Computed values

HSE06-D3(BJ)//r2SCAN+rVV10 gives H2 adsorbed on a-HfO2 substrate with 6.7 OH per nm² after the Ru(DMBD)(CO)3 precursor has reacted to give surface-bound Ru(DMBD)(CO)2 and free CO (supercell area of 1.19 nm²) (remark: not checked against measurements; one patch of a glass that a learned potential made; the precursor's own reaction is doubtful) a molecular adsorption energy (negative if bound) of -0.09 eV.

transition-state theory on rev-vdW-DF2//r2SCAN+rVV10 gives the etch step (*Si)GeF3 + *Si-F → *Si + *Si + GeF4(g) (GeF4 leaving, with a neighbour's F; once the site has reacted with 2 F2; Ge in place of the reacting Si atom) on (2×1) Si(100) with F on every dimer atom, one each (cell area 1.18 nm²) (remark: r2SCAN+rVV10 missed its lab check on barriers) a log10 of the rate constant of crossing the barrier in s⁻¹ (25 °C) of -23.9, a log10 of the rate constant of crossing the barrier in s⁻¹ (250 °C) of -7.8 and a log10 of the rate constant of crossing the barrier in s⁻¹ (600 °C) of 0.8.

r2SCAN on HSE06 geometries predicts that titanium incorporated on the gallium sublattice in wurtzite gallium nitride (space group P6_3mc, No. 186) (charge 0, spin 1/2, about Cs symmetry, nucleus: Ga with 4 N at 1.94 to 1.96 Å, 3.16 Å from the atom with the most spin, mean of 2 alike) has a quadrupole coupling eQVzz/h of ⁶⁹Ga of -2.99 MHz and a net spin on the atom (in its Voronoi cell) of 0.006 electrons.

r2SCAN+rVV10 gives vacancy-compensated Ca-doped ZrO2 (monoclinic, P21/c) with 3.12% Ca on cation sites and 1.56% vacancies on O sites (-2% biaxial strain relative to the polar phase's (001) plane, lowest-energy orientation for this phase, one Zr31CaO63 SQS cell) (remark: not checked against measurements) a shortest edge of the pseudocubic cell of 4.963 Å, a middle edge of the pseudocubic cell of 5.167 Å and a longest edge of the pseudocubic cell of 5.376 Å.

r2SCAN+rVV10//rev-vdW-DF2 gives the reaction Al(iPr-amd)Cl2* → Al(iPr-amd)Cl* + Cl* on Al/Co-terminated CoAl(110) (iPr-amd: N,N'-diisopropylacetamidinate) (remark: the same calculation in rev-vdW-DF2 missed its lab check; the program warned about an electronic state; the slab's lower magnetic state isn't used) an activation barrier from the adsorbed reactant of 0.26 eV.

scalar-relativistic r2SCAN predicts that a pair of neutral Zn and Tl atoms in vacuum (lowest state found, V(r)/(Z_1Z_2e²/4πε_0r)) (remark: not checked against measurements; lacks spin-orbit coupling, which matters here) has a screening function (1.8 Å apart) of 0.000305, a screening function (2 Å apart) of 0.000127, a screening function (2.2 Å apart) of 3.79e-05, a screening function (2.4 Å apart) of -5.49e-06 and a screening function (2.6 Å apart) of -2.46e-05.

ωB97M-V//r2SCAN+rVV10 gives NF3 on the wurtzite ZnO(10-10) facet, hydroxylated with 3.0 terminal and 3.0 bridging OH per nm² and carrying 3.0 H2O per nm² (intact molecule, surface coverage 0.75 nm^-2) (remark: not checked against measurements; at best metastable, as a reacted form is lower in r2SCAN+rVV10) an adsorption energy (negative if bound) of -0.25 eV.

transition-state theory on optB88-vdW//r2SCAN+rVV10 predicts that MoO2Cl2 adsorbed on a full inhibitor layer of bis(dimethylamino)dimethylsilane (bound by SiMe2(NMe2)2 → SiC6H17N2* + ½ H2; 1.2 per nm²), less one molecule per cell, on clean (111) facet of Pt (A = 1.67 nm², P = 10 Pa) (remark: not checked against measurements; with estimated vibrations) has a log10 of the equilibrium fractional coverage by the intact molecule, ignoring reactions (400 °C) of -5.6.

GGA-PBEsol gives a 4-atom Bi cluster on monolayer WSe2 (lowest form found, unreacted with the surface) (remark: the same calculation in r2SCAN+rVV10 missed its lab check) a binding energy per atom against isolated adatoms (positive if bound) of 2.22 eV, an energy to detach one atom as an isolated adatom of 3.68 eV, a binding energy per atom against free atoms (positive if bound) of 2.48 eV and an energy to split into adsorbed clusters of 2 and 2 atoms of 3.37 eV.

scalar-relativistic r2SCAN predicts that a pair of neutral Co and W atoms in vacuum (lowest state identified, spin-unrestricted SCF) has an expectation value of S² (0.7 Å apart) of 8.75, an expectation value of S² (0.8 Å apart) of 3.81, an expectation value of S² (0.9 Å apart) of 3.83, an expectation value of S² (1 Å apart) of 3.87, an expectation value of S² (1.1 Å apart) of 3.78 and an expectation value of S² (1.2 Å apart) of 3.76.

rev-vdW-DF2 predicts that MoO2Cl2 on Mo(110) (remark: this method missed its lab check on binding energies) has a harmonic free energy of adsorption at 10 Pa (200 °C) of -3.59 eV, a harmonic free energy of adsorption at 10 Pa (300 °C) of -3.30 eV and a harmonic free energy of adsorption at 10 Pa (400 °C) of -3.02 eV.

HSE predicts that an O vacancy decorated with two H atoms in amorphous InGaZnO4 quenched at 270 K/ps (remark: a learned potential made the glass; not checked against measurements) has a standard deviation over sites of the lowest single-hop barrier (charge 0, H moves among the metals) of 0.66 eV and a standard deviation over sites of the lowest single-hop barrier (charge 0, from two H on metals to one H on metal and a hydroxyl) of 0.36 eV.

RPBE on rescaled r2SCAN geometries gives an unsupported (100) film with a thickness of 1.05 nm, made of IrAl (space group Pm-3m, No. 221) (7-atomic-layer slab with two Al-terminated surfaces) a density of states at the Fermi level of 0.467 states/(eV atom).

r2SCAN+rVV10 predicts that the band of the O-H stretch of OH bonded to two In (3 modes per cell) on hydroxylated bixbyite In2O3(111), with 3.4 bridging OH per nm² (1.8 nm² cell) has a mean length of the stretching bonds of 0.962 Å and a Cartesian force constant between the bond's two atoms (along the bond) of 50.1 eV/Å².

RPBE predicts that Cu (fcc) sigma-9 (221)[1-10] symmetric tilt boundary containing Mo (Γ = 1/0.77 atoms/nm²) (remark: only its sign in r2SCAN was checked against measurements) has a Rice-Wang change in the work of separation per solute atom (negative if embrittling) (solute at its most stable site on either fracture surface) of -0.07 eV.

HSE06 + Boltzmann transport with a constant mean free path predicts that palladium triphosphide (space group Im-3, No. 204) (r2SCAN-relaxed structure) (remark: the same calculation in r2SCAN missed its lab check) has an apparent carrier density from the size of the mean Hall coefficient at 295 K of 1.16 ×10²² cm⁻³ and a Hall mobility at 295 K per nm of mean free path of 2.09 cm²/(V s).

RPBE ΔSCF on r2SCAN+rVV10 geometries gives a surface Ir atom (bonded to 9 Ir, and to I of the adsorbate; level with the adsorbate-free surface's top heavy atom; one of 3 alike) beside reacted HI (split into I (on Ir) and H (on Ir)) on bare Ir(111) (coverage 0.98 per nm²) (remark: its lab check passed, but had no case like this; other products may be lower) a core-level Ir 4f7/2 binding energy (from the Fermi level, calibrated to one measured line) of 60.45 eV and a core-level Ir 4f7/2 binding-energy shift (relative to the substrate's own line) of -0.36 eV.

r2SCAN with semicore states predicts that an O atom (bonded to 1 In and 2 Ga at 1.82 to 2.15 Å) (the higher in coupling of 2 such) in a-In-Ga-O (cation ratio In:Ga = 3:1) (pristine, quenched model 4) (remark: such values missed their lab check; a learned potential made the glass) has a quadrupole coupling C_Q of ¹⁷O of 5.83 MHz.

HSE gives silicon incorporated on the nitrogen sublattice in wurtzite aluminum nitride (space group P6_3mc, No. 186) (N↑ − N↓ equivalent to 1 μB at q = 0 and 0 μB at q = -1) a mass-weighted displacement ΔQ between the charge states (0/-1) of 1.36 amu^½ Å and a largest displacement of an atom between the charge states (0/-1) of 0.12 Å.

LAK on r2SCAN geometries gives an O atom (bonded to 3 In and 1 Ga; 3.12 Å from the defect) at interstitial H (charge -1; as a hydroxyl; nearest metals In at 2.5 Å, In at 2.6 Å, In at 2.7 Å, Zn at 2.8 Å and In at 2.8 Å) in amorphous phase of In-Ga-Zn-O with 3:1:1 cation stoichiometry (remark: such values missed their lab check; a learned potential made the glass; metals trap two of the electrons, and in HSE06 such forms are almost never as stable as charge +1; includes a lasting rearrangement of the glass) a quadrupole coupling C_Q of ¹⁷O of 2.04 MHz.

PBE0-D3(BJ)/SMD//B3LYP-D4 gives aqueous Si–H oxidation of SiH2F-H with H2O2 as the oxidant (3 extra explicit H2O, [etchant] = 1 M, multistep oxidation pathway) (remark: this method missed its lab check; no saddle was found, so a constrained structure stands in for it; in ωB97M-V/SMD it lies below a neighboring minimum, so is no barrier from that side) a Gibbs energy of the first transition state relative to the separated reactants (Si-O forms, 25 °C) of 23.6 kJ/mol.

r2SCAN-D4//ωB97X-D3(BJ) predicts that the gas-phase dissociative ionization e⁻ + Mo(O)MeCl → MoOCl⁺ + CH3 + 2 e⁻ (remark: not checked against measurements) has a thermochemical threshold energy at 0 K of 11.03 eV.

ωB97M-V without VV10//ωB97X-D3(BJ) predicts that gaseous Li(Me-amd) (name: (N,N'-dimethylacetamidinato)lithium) (remark: not checked against measurements) has a mean static electronic polarizability of 11.8 Å³.

PBE0-D3(BJ)/SMD//B3LYP-D4 predicts that the attack of H3PO4(aq) that breaks the Si–N bond of Si(NH2)3-NHSiF3 (a cluster representing silicon nitride) (associative attack at 1 molar etchant, with 3 more water molecules included explicitly) (remark: this method missed its lab check; probably overstates the barrier, as another protonated group would leave first; ωB97M-V's Si-N barriers are far below those from measured etch rates) has a Gibbs energy barrier at 25 °C (largest rise from the reactants or any minimum reached first, even off the path) of 116.7 kJ/mol and a log10 of the Eyring rate per bond in s⁻¹ (25 °C, 1 mol/L of etchant) of -7.7.

r2SCAN-D4//PBE0-D3(BJ) gives the gas-phase reaction Ag(dmae) → Ag + dmae (dmae: 2-dimethylaminoethoxo) (remark: not checked against measurements) a bond dissociation enthalpy at 298 K of 184.2 kJ/mol.

r2SCAN-D4//ωB97X-D3(BJ) gives the gas-phase dissociation GeH3(NHMe) → GeH2(NHMe) + H (remark: not checked against measurements) a bond dissociation energy at 0 K of 3.23 eV.

rev-vdW-DF2 predicts that the reaction 3 Mo(PF3)6(g) + 2 SiHCl3(g) → Mo3Si(s) + SiCl4(g) + 18 PF3(g) + 2 HCl(g) (remark: this method missed its lab check, putting depositions too far uphill) has an electronic reaction energy of 9.41 eV, a reaction free energy with each gas at 1 bar (200 °C) of -4.31 eV, a reaction free energy with each gas at 1 bar (300 °C) of -6.89 eV and a reaction free energy with each gas at 1 bar (400 °C) of -9.42 eV.

LDA predicts that polar orthorhombic Hf0.5Zr0.5O2 with Ce substituting for 18.8% of the cations (cell relaxed to zero stress, single Hf13Zr13Ce6O64 SQS, all units switched together via the tetragonal structure) (remark: the same calculation in r2SCAN+rVV10 missed its lab check; real films switch at far lower fields) has an intrinsic coercive field from the path's steepest slope (forward) of 5.0 MV/cm and an intrinsic coercive field from the path's steepest slope (backward) of 4.8 MV/cm.

ωB97X-D3(BJ) gives gaseous NbF5(AsH3)⁺ (doublet, in loosely held pieces, cation of: (arsine)pentafluoroniobium) a shortest Nb-F distance of 1.817 Å and a Nb-As distance of 4.329 Å.

r2SCAN+rVV10//rev-vdW-DF2 predicts that surface fragment Al(Me-amd)(C2H5)2 on the Al/Rh-terminated (110) face of RhAl (Me-amd: N,N'-dimethylacetamidinate) (remark: the same calculation in rev-vdW-DF2 missed its lab check on binding energies) has a harmonic free energy of adsorption at 10 Pa (200 °C) of -0.36 eV, a harmonic free energy of adsorption at 10 Pa (300 °C) of -0.01 eV and a harmonic free energy of adsorption at 10 Pa (400 °C) of 0.33 eV.

ωB97M-V//r2SCAN+rVV10 gives SOCl2 on α-cristobalite SiO2(101) with 4.9 single silanols per nm² (intact molecule, surface coverage 0.61 nm^-2) (remark: the same calculation in r2SCAN+rVV10 missed its lab check) an adsorption energy (negative if bound) of -0.56 eV.

ωB97M-V//ωB97X-D3(BJ) predicts that the gas-phase dissociation SbCl2(NMe2) → SbCl2 + NMe2 (remark: not checked against measurements) has a bond dissociation energy at 0 K of 2.37 eV.